Computed values

Q: What does r²SCAN give for CoPV [Pnma]?
A: The Young's modulus is 353 GPa.